{"formula": "BaIn2HfF8", "sg": "P2/m", "xc": "HSE06", "calculated least direct gap [eV]": 3.12, "calculated band gap with spin-orbit coupling [eV]": 3.03, "calculated least direct gap with spin-orbit coupling [eV]": 3.11}